PBEsol run on NaLiSb₂Se₄ (Cm, monoclinic) finished: mean distance from the Sb site to its first shell of neighbours = 2.716 Å
LDA run on Zr₄Sb₅P₃ (Pm, monoclinic) finished: mean distance from the Sb site to its first shell of neighbours = 2.963 Å
rVV10 run on AlB₃Sb₄ (C2/m, monoclinic) finished: mean distance from the Sb site to its first shell of neighbours = 2.356 Å
rev-vdW-DF2 run on AlBSb2 (C2/m) finished: mean distance from the Sb site to its first shell of neighbours = 2.320 Å